| Compound | Case | Theory | HOMO level [eV] | LUMO eigenvalue (state may have diffuse character) [eV] | Continuum solvation energy [kJ mol⁻¹] | μ (center-of-mass origin) [D] |
|---|---|---|---|---|---|---|
| aqueous-phase [TeOF(OH)2]− | singlet, see-saw structure | ωB97M-V/SMD//B3LYP-D4 with no outer waters | -9.718 | 0.735 | -306.4 | 6.74 |
| [Hg(C2HO4)(H2O)5]⁺ in aqueous solution | octahedral, singlet, ligand bound by 1 carboxyl O, protonated at carboxyl O; ligand, in any protonation state: oxalate | ωB97M-V/SMD//B3LYP-D4 with no outer waters | -10.319 | -0.218 | -424.9 | 21.13 |
| [Ti(C10H14N2O8)(H2O)2]2+ cation in aqueous media | dodecahedral, singlet, ligand bound by 2 amine N and 4 carboxyl O, protonated at carboxyl O ×2; ligand, in any protonation state: ethylenediaminetetraacetate | ωB97M-V/SMD//B3LYP-D4 with no outer waters | -10.872 | -1.374 | -899.3 | 21.91 |
| aqueous [Sn(C2H8NO)2(OH)2]²⁺ | distorted seesaw, singlet, ligand bound by 2 alcohol OH, protonated at amine N ×2 and coordinated alcohol O ×2; ligand, in any protonation state: ethanolamine | ωB97M-V/SMD//B3LYP-D4 with no outer waters | -9.268 | 0.672 | -787.4 | 13.96 |